First-principles data

| Formula | Space group | Functional | VB1–VB2 splitting [eV] |
|---|---|---|---|
| Bi2SiO5 | C2/c | DFT (r2SCAN) | 0.00 |
| AgGaSnTe4 | I-4 | r2SCAN+rVV10 | 0.00 |
| α-CsHF2 | I4/mcm | DFT (r2SCAN) | 0.02 |
| TiP2O7 | C2/c | DFT (r2SCAN) | 0.00 |
| GaAl2P3 | Cc | DFT (r2SCAN) | 0.00 |
| K3CaMg2F9 | P-3m1 | DFT (r2SCAN) | 0.00 |
| La3NTe3 | C2/m | r2SCAN+rVV10 | 0.46 |
| BaCuScTe3 | Cmcm | r2SCAN+rVV10 | 0.05 |
| C10H4Fe2O7S | P-1 | r2SCAN+rVV10 | 0.02 |
| SrLaAgTeS2 | Cmcm | r2SCAN+rVV10 | 0.07 |
| (NH3OH)3PO4 | R3c | r2SCAN+rVV10 | 0.00 |
| LiTl2PSe4 | I-4 | r2SCAN+rVV10 | 0.61 |